Computed values

* SnGeO4 [P-421m], (100) surface, 4.6 Å film: r2SCAN meta-GGA conduction band minimum below the vacuum level 5.63 eV
* Zr2N2ClBr, V substituting for Zr (site 1 of 2) in a sheet, 1 in 8: DFT (PBE) computed maximum gap around the Fermi energy 1.231 eV, computed HOMO-LUMO gap 0.000 eV
* orthorhombic KScBr$_{4}$ [Cmmm, #65], (010) surface plane, slab thickness = 10.6 Å: MACE-MPA-0 (machine-learned potential) surface energy 0.01 J m⁻²
* VMoN2 [P63/mmc], (11-20) surface, 4.2 Å film: DFT (PBE) (remark: doubtful: it includes the strain energy of another functional's geometry) surface energy 2.68 J m⁻²
* cubic ZrPtSi [F$\bar{4}$3m, #216], (110) surface plane, slab thickness = 4.3 Å: DFT (PBEsol) surface energy 2.09 J m⁻²
* trirutile MgSb$_{2}$O$_{6}$, (100) surface plane, slab thickness = 9.4 Å: r2SCAN+D4 conduction band minimum below the vacuum level 6.26 eV
* monoclinic NaOH [P2$_{1}$/m, #11], neutral oxygen self-interstitial (O$_{i}$), 24-atom supercell, elemental reference states: WC (remark: doubtful: it includes the strain energy of another functional's geometry) energy of formation 1.93 eV
* triclinic InGa$_{2}$Al$_{3}$N$_{6}$ [P1, #1], neutral nitrogen monovacancy (V$_{N}$) (site 1 of 6), 24 atoms per supercell: r2SCAN meta-GGA mean outward NN displacement Δr around the defect -0.059 Å, greatest distance moved by any host atom 0.095 Å
* trigonal InGaSeTe [P3m1, #156], 2D form, 2 monolayers: HSE06@PBE conduction band minimum below the vacuum level 3.66 eV
* Hf3Ti5N4 [Amm2]: DFT (PBEsol) N(E) within ~0.4 eV of E$_{F}$ 0.484 states/eV per atom
* MoPt2-type VPt$_{2}$, (010) surface plane, slab thickness = 9.6 Å: r2SCAN meta-GGA N(E) within ~0.2 eV of E$_{F}$ 1.081 states/eV per atom
* LaAgAl3 [I4mm], (100) surface, 6.6 Å film: DFT (PBE) surface energy 1.13 J m⁻²
* LiZnN [F-43m], Mg substituting for Li, 1 in 16: DFT (PBEsol) substitution energy E$_{sub}$ 1.29 eV
* tetragonal TiWO$_{4}$ [I$\bar{4}$m2, #119], (100) surface plane, slab thickness = 3.9 Å: r2SCAN meta-GGA vacuum work function 3.98 eV
* tetragonal Ru$_{2}$Co$_{3}$Si$_{5}$ [P4/mmm, #123], gallium dopant on a cobalt site (Ga$_{Co}$) (14-fold site), 1/12 substitution: DFT (PBEsol) substitution energy E$_{sub}$ 2.99 eV
* orthorhombic MgAlB$_{4}$ [Immm, #71]: AM05 N(E) within ~0.4 eV of E$_{F}$ 0.142 states/eV per atom
* trigonal CdHgSeTe [P3m1, #156], neutral antisite mercury on the cadmium sublattice (Hg$_{Cd}$), 36-atom supercell, elemental reference states: DFT (PBE) (remark: doubtful: it includes the strain energy of another functional's geometry) energy of formation 0.70 eV
* 4H-SiC, (10$\bar{1}$0) surface plane, hydrogen-terminated film, 10.7 Å thick: DFT (PBEsol) computed band gap 2.46 eV; vs experiment: bulk SiC (4H, P63mc): band gap = 3.1 eV (298 K)
* R8 Si [R$\bar{3}$, #148], (10$\bar{1}$0) surface plane, hydrogen-terminated film, 6.1 Å thick: PW91 VBM depth below vacuum 5.11 eV
* orthorhombic TiIrO$_{4}$ [Cmmm, #65], rhodium dopant on an iridium site (Rh$_{Ir}$), 1/4 substitution: DFT (PBEsol) substitution energy E$_{sub}$ -0.22 eV
* cubic BN [F$\bar{4}$3m, #216], (110) surface plane, slab thickness = 5.1 Å: DFT (PBEsol) conduction band minimum below the vacuum level 4.05 eV; vs experiment: BN (cubic, F-43m): electron affinity = -0.3 eV
* monoclinic ordered NiGe$_{0.25}$Si$_{0.75}$ [Pm, #6], neutral carbon interstitial (C$_{i}$), 32 atoms per supercell: DFT (PBE) greatest distance moved by any host atom 0.228 Å
* orthorhombic ZrTi$_{2}$N$_{3}$ [Immm, #71]: DFT (PBEsol) lattice constant a 3.063 Å, cell length b 4.352 Å, cell parameter along the c axis 9.198 Å, ρ 6.204 g/cc, mean distance to the closest neighbouring atom 2.121 Å, minimum interatomic distance 2.094 Å
* monoclinic NiAgCu$_{4}$ [Cm, #8]: DFT (PBE) lattice constant a 8.305 Å, cell length b 3.699 Å, cell parameter along the c axis 5.261 Å, ρ 9.097 g/cc, mean distance to the closest neighbouring atom 2.563 Å, ∠(a, c) of the conventional cell 108.2 deg